Simulation summary

formula	symmetry	method	remark	result
MgMn3SeTe3	Amm2	r2SCAN	not the ground state	magnetic moment per atom 1.88 μB/atom
Hf3Ni3Ge2Si	P-62m	r2SCAN	-	E_f -0.77 eV per atom
Ge3Pb2C3	P-6m2	HSE06	-	calculated E_gap 0.00 eV
CoPSiO	Pmc21	PBEsol	-	magnetic moment per atom 0.36 μB/atom